With PBE, we obtain for NaBaP in #189 an enthalpy of formation of -0.78 eV atom⁻¹.